DFT results

Compound & Space group & Theory & Result \\
\hline
tetragonal WSr2O4 & I4/mmm & DFT (PBE) & near-Fermi-level density of states (DOS, window half-width ≈ 0.2 eV) 0.323 states/eV per atom \\
monoclinic RuHfCa2O6 & C2/m & DFT (PBE) & near-Fermi-level density of states (DOS, window half-width ≈ 0.2 eV) 0.321 states/eV per atom; DOS spin polarization near EF -99.86 %; largest atomic spin magnetic moment 1.411 μB \\
WMo2CrN4 & P-3m1 & revPBE & near-Fermi-level density of states (DOS, window half-width ≈ 0.2 eV) 0.487 states/eV per atom \\
rutile VO2 & P42/mnm & DFT (PBE) & near-Fermi-level density of states (DOS, window half-width ≈ 0.2 eV) 0.462 states/eV per atom; DOS spin polarization near EF 97.49 %; largest atomic spin magnetic moment 1.175 μB \\